Cd3Hg2S4Se (I-4m2, no. 119); r2SCAN; volume 26 Å³/atom
Li3Ag2Cu (Amm2, no. 38), -1% biaxial strain in the (001) plane; r2SCAN; volume 15 Å³/atom
Mg2RhAl3 (R-3m, no. 166), at 5 GPa; r2SCAN; volume 16 Å³/atom
Ru6AlSi (P4/mmm, no. 123); r2SCAN-L; density of states within about 0.2 eV of the Fermi level 1.673 states/eV per atom